First-principles data

Ta3Ge2Si4 (C222) / DFT-PBE / shear modulus (Hill average) 128.0 GPa / Young's modulus (Hill average) 308.1 GPa
KNa3Te2 (P-4m2) / DFT-PBE / shear modulus (Hill average) 7.81 GPa / Young's modulus (Hill average) 20.37 GPa / highest zone-centre vibration of the computed cell 178.5 cm⁻¹ / energy of mixing from K2Te and Na2Te in the Fm-3m structure 28.98 meV/atom / Poisson's ratio (Hill average) 0.303 / longitudinal speed of sound in a polycrystal 3.161 km/s
In₂CS (#160) / DFT-PBEsol (remark: doubtful) / shear modulus (Hill average) 30.38 GPa / Young's modulus (Hill average) 80.35 GPa / elastic constant C11 139.1 GPa / elastic constant C12 62.76 GPa / elastic constant C13 36.12 GPa / elastic constant C33 133.8 GPa
Mg₂SeS (#8) / DFT (LDA) / shear modulus (Hill average) 15.68 GPa / Young's modulus (Hill average) 42.92 GPa / Poisson's ratio (Hill average) 0.369 / longitudinal speed of sound in a polycrystal 5.234 km/s / transverse speed of sound in a polycrystal 2.385 km/s / elastic Debye temperature 277.3 K
SnMnSb₂O₈ (#12) / PET-OMat-S (machine-learned potential) / shear modulus (Hill average) 25.13 GPa / Young's modulus (Hill average) 64.23 GPa / highest zone-centre vibration of the computed cell 774.5 cm⁻¹
Sr₂Cs₅Sb₃ (#139) / PET-OMat-S+D3(BJ) (machine-learned potential) / shear modulus (Hill average) 8.54 GPa / Young's modulus (Hill average) 21.74 GPa / elastic constant C11 26.78 GPa / elastic constant C12 11.81 GPa / elastic constant C13 9.59 GPa / elastic constant C33 27.74 GPa
In2AlP2Sb (Imm2) / PET-OMat-S (machine-learned potential) / shear modulus (Hill average) 28.51 GPa / Young's modulus (Hill average) 72.82 GPa / Poisson's ratio (Hill average) 0.277 / Vickers hardness (empirical estimate) 4.305 GPa / longitudinal speed of sound in a polycrystal 4.565 km/s / transverse speed of sound in a polycrystal 2.535 km/s
Ga₃Al₂As₃Sb₂ (#160) / MACE-MPA-0 (machine-learned potential) / shear modulus (Hill average) 27.29 GPa / Young's modulus (Hill average) 70.45 GPa / elastic constant C11 98.20 GPa / elastic constant C12 36.34 GPa / elastic constant C13 30.83 GPa / elastic constant C33 112.8 GPa
Zn₃CdSO₃ (#6) / DFT-PBEsol / shear modulus (Hill average) 28.37 GPa / Young's modulus (Hill average) 77.16 GPa / highest zone-centre vibration of the computed cell 531.0 cm⁻¹ / energy of mixing from CdZn3O4 and CdZn3S4 in the Amm2 structure 34.69 meV/atom
BaSrAu4O8 (I-4) / MACE-MPA-0 (machine-learned potential) / shear modulus (Hill average) 35.51 GPa / Young's modulus (Hill average) 93.18 GPa / highest zone-centre vibration of the computed cell 574.4 cm⁻¹ / energy of mixing from BaAu2O4 and SrAu2O4 in the I41/a structure 5.066 meV/atom / Poisson's ratio (Hill average) 0.312 / longitudinal speed of sound in a polycrystal 3.840 km/s
cubic antiperovskite SnCa₃O / DFT-PBE (remark: doubtful) / shear modulus (Hill average) 44.40 GPa / Young's modulus (Hill average) 105.8 GPa / elastic constant C11 105.5 GPa / elastic constant C12 33.00 GPa / elastic constant C44 50.84 GPa / Poisson's ratio (Hill average) 0.192
SnSi₂GeO₈ (#1) / rigid-ion Morse (force field) / shear modulus (Hill average) 18.64 GPa / Young's modulus (Hill average) 16.38 GPa / highest zone-centre vibration of the computed cell 1062 cm⁻¹ / Poisson's ratio (Hill average) -0.561 / longitudinal speed of sound in a polycrystal 2.965 km/s / transverse speed of sound in a polycrystal 2.445 km/s
HgCdSeTe (#156) / Stillinger-Weber (force field) / shear modulus (Hill average) 20.36 GPa / Young's modulus (Hill average) 53.35 GPa / elastic constant C11 74.38 GPa / elastic constant C12 33.24 GPa / elastic constant C13 31.49 GPa / elastic constant C33 80.99 GPa
Al₃YN₄ (#65) / DFT-PBE / shear modulus (Hill average) 136.7 GPa / Young's modulus (Hill average) 336.7 GPa / Poisson's ratio (Hill average) 0.232 / longitudinal speed of sound in a polycrystal 9.197 km/s / transverse speed of sound in a polycrystal 5.436 km/s / elastic Debye temperature 828.5 K
Ba₂RbPCl₂ (#187) / DFT-PBEsol / shear modulus (Hill average) 12.37 GPa / Young's modulus (Hill average) 31.93 GPa / elastic constant C11 44.19 GPa / elastic constant C12 20.96 GPa / elastic constant C13 12.52 GPa
chalcopyrite Ga₂PAs / SevenNet-l3i5 (machine-learned potential) / shear modulus (Hill average) 34.65 GPa / Young's modulus (Hill average) 88.64 GPa / elastic constant C11 99.18 GPa / elastic constant C12 50.42 GPa / elastic constant C13 51.10 GPa / elastic constant C33 98.47 GPa
SnMg₄Si₃N₈ (#156) / MACE-MPA-0 (machine-learned potential) / shear modulus (Hill average) 47.21 GPa / Young's modulus (Hill average) 126.2 GPa / elastic constant C11 199.7 GPa / elastic constant C12 111.4 GPa / elastic constant C13 75.38 GPa / elastic constant C33 236.9 GPa
AlGaInP₃ (#44) / PET-OMat-S (machine-learned potential) / shear modulus (Hill average) 40.64 GPa / Young's modulus (Hill average) 102.6 GPa
Ga₂AlAs₃ (#8) / GFN1-xTB (tight binding) / shear modulus (Hill average) 28.41 GPa / Young's modulus (Hill average) 73.38 GPa
Al₂In₆Sb₅As₃ (#5) / MACE-MPA-0 (machine-learned potential) / shear modulus (Hill average) 19.37 GPa / Young's modulus (Hill average) 50.88 GPa / highest zone-centre vibration of the computed cell 315.0 cm⁻¹ / energy of mixing from In3AlSb4 and In3AlAs4 in the Pmm2 structure 13.43 meV/atom / Poisson's ratio (Hill average) 0.313 / Vickers hardness (empirical estimate) 2.925 GPa
InScN₂ (#123) / MS2 / shear modulus (Hill average) 124.4 GPa / Young's modulus (Hill average) 307.7 GPa / energy of mixing from InN and ScN in the Fm-3m structure 54.72 meV/atom / Poisson's ratio (Hill average) 0.237 / longitudinal speed of sound in a polycrystal 7.471 km/s / transverse speed of sound in a polycrystal 4.386 km/s
zinc-blende gallium phosphide / DFT-PBEsol / shear modulus (Hill average) 53.17 GPa / Young's modulus (Hill average) 131.9 GPa / elastic constant C44 67.60 GPa / transverse speed of sound in a polycrystal 3.573 km/s / elastic Debye temperature 434.1 K; vs experiment: shear modulus 56.5 GPa, Young's modulus 142 GPa, C44 70.33 GPa (single crystal, 300 K), transverse speed of sound 3.75 km/s, Debye temperature 456 K (zincblende)
InGaAsBi (#160) / PET-OMat-S+D3(BJ) (machine-learned potential) / shear modulus (Hill average) 22.50 GPa / Young's modulus (Hill average) 58.06 GPa / elastic constant C11 82.78 GPa / elastic constant C12 34.34 GPa / elastic constant C13 22.44 GPa / elastic constant C33 91.62 GPa
Bi₂AgS₃Br (#11) / SevenNet-l3i5 (machine-learned potential) / shear modulus (Hill average) 12.27 GPa / Young's modulus (Hill average) 33.52 GPa / Poisson's ratio (Hill average) 0.366 / longitudinal speed of sound in a polycrystal 2.942 km/s / transverse speed of sound in a polycrystal 1.354 km/s / elastic Debye temperature 155.6 K
Sn2GeSi3N8 (Pm) / PET-OMat-S (machine-learned potential) / shear modulus (Hill average) 61.72 GPa / Young's modulus (Hill average) 160.4 GPa
ZnMg₂O₃ (#11) / SevenNet-l3i5+D3(BJ) (machine-learned potential) / shear modulus (Hill average) 88.58 GPa / Young's modulus (Hill average) 224.6 GPa / Poisson's ratio (Hill average) 0.268 / longitudinal speed of sound in a polycrystal 7.702 km/s / transverse speed of sound in a polycrystal 4.340 km/s / elastic Debye temperature 677.9 K
In₂AsP (#156) / SevenNet-0 (machine-learned potential) / shear modulus (Hill average) 23.27 GPa / Young's modulus (Hill average) 60.63 GPa / elastic constant C11 87.10 GPa / elastic constant C12 38.13 GPa / elastic constant C13 32.63 GPa / elastic constant C33 81.29 GPa
Ga₂Al₃P₄Sb (#8) / PET-MAD-S 1.6 (machine-learned potential) / shear modulus (Hill average) 42.40 GPa / Young's modulus (Hill average) 106.2 GPa / highest zone-centre vibration of the computed cell 436.2 cm⁻¹ / energy of mixing from Ga5P4Sb and Al5P4Sb in the Imm2 structure 7.753 meV/atom
AlGa₃In₂N₆ (#156) / GFN1-xTB (tight binding) / shear modulus (Hill average) 40.85 GPa / Young's modulus (Hill average) 106.5 GPa / elastic constant C11 148.2 GPa / elastic constant C12 61.98 GPa / elastic constant C13 54.65 GPa / elastic constant C33 174.9 GPa
PbSiGe₁₀ (#1) / PET-OMat-S (machine-learned potential) / shear modulus (Hill average) 31.73 GPa / Young's modulus (Hill average) 77.48 GPa / highest zone-centre vibration of the computed cell 333.6 cm⁻¹ / energy of mixing from PbGe5 and SiGe5 in the P21 structure 15.22 meV/atom
SnSi₅ (#10) / DFT-PBEsol (remark: doubtful) / shear modulus (Hill average) 50.51 GPa / Young's modulus (Hill average) 125.6 GPa / Poisson's ratio (Hill average) 0.243 / Vickers hardness (empirical estimate) 7.628 GPa / longitudinal speed of sound in a polycrystal 6.765 km/s / transverse speed of sound in a polycrystal 3.942 km/s
Ca₂TeSe (#123) / DFT-PBEsol / shear modulus (Hill average) 28.99 GPa / Young's modulus (Hill average) 71.64 GPa / energy of mixing from CaTe and CaSe in the Fm-3m structure 45.20 meV/atom / Poisson's ratio (Hill average) 0.236 / longitudinal speed of sound in a polycrystal 4.475 km/s / transverse speed of sound in a polycrystal 2.632 km/s